Formula; Symmetry; System; Theory; Remark; Result
MgSe; R3m; (10-14)-oriented surface, Se-terminated, with Mg beneath and, on the other side, Mg-terminated, with Se beneath; r²SCAN+rVV10; -; "mean surface energy γ 0.72 J/m2; position of filled surface states above the valence band edge 0.52 eV; azimuthally averaged mean surface stress (tensile > 0) 0.1 N/m"
CaAl2Si2-type BaMg2As2; P-3m1; (0001) surface, ending in Mg over As, from the bulk band edges; r²SCAN+rVV10; -; CBM depth below vacuum 2.70 eV
stannite Cu₂ZnSiS₄; -; nitrogen-for-sulfur substitution; r²SCAN with HSE06 band edges; -; "no. of unpaired electrons for defect charge 0 1; no. of unpaired electrons for defect charge -1 0.00"
IrSbP; P21/c; interstitial H; r²SCAN with HSE06 band edges; -; "zero-phonon line energy E_ZPL for capture of a hole by the defect with charge -1 0.90 eV; lattice reorganization energy λ (h⁺ capture, initial q = -1) 0.54 eV; ⟨ħω⟩ (h⁺ capture, initial q = -1) 27 meV; lower bound on the Huang–Rhys factor S for hole capture in charge state -1 19.6; classical barrier for nonradiative hole capture in charge state -1 0.06 eV"
GaAlO₃; R32; (01-12)-oriented surface, terminated by 2 O, with GaAl beneath, from the bulk band edges; DFT-HSE06; -; CBM depth below vacuum 1.90 eV
rock-salt LaP; Fm-3m; missing lanthanum atom, defect formation energy minimized over growth conditions; r²SCAN+rVV10 with HSE06 band edges; further charges may be stable; "charge-state +3 formation energy (E_F at the VB maximum) 4.02 eV; charge-state +2 formation energy (E_F at the VB maximum) 3.78 eV"
SrBi₂O₄; C2/m; (100)-oriented surface, Bi-terminated, with 2 O beneath, from the bulk band edges; r²SCAN+rVV10; -; ionisation energy 4.81 eV
SrVO₂(SeO₃)F; Pbca; missing oxygen atom, Wyckoff site 8c, atomic coordinates 0.13, 0.61, 0.39; DD-RSH-CAM; further charges may be stable; "ε(+2/+1) − E_v 3.27 eV; E_c − ε(+2/+1) 3.07 eV; ε(+1/0) − E_v 3.69 eV; donor ionization energy (+1/0) 2.65 eV"